Computed values

- monoclinic Be3Pb3S2Se4 (No. 8): r2SCAN minimum first-shell coordination distance d_min of Pb 2.686 angstrom, longest Pb bond length in the first coordination shell 3.104 angstrom
- monoclinic BiO6Pb2Ta (No. 12): PBEsol minimum first-shell coordination distance d_min of Pb 2.488 angstrom, longest Pb bond length in the first coordination shell 2.658 angstrom